Simulation summary

ZrSiTe, sheet, +3% uniaxial strain along a shortest lattice vector; DFT (LDA); in-plane uniaxial stress (+ tensile, − compressive): 4.999 N/m